First-principles data

diamond cubic Si (space group Fd-3m) | DFT-LDA | bulk modulus: 97 GPa [measured: bulk modulus = 98 GPa (isothermal)]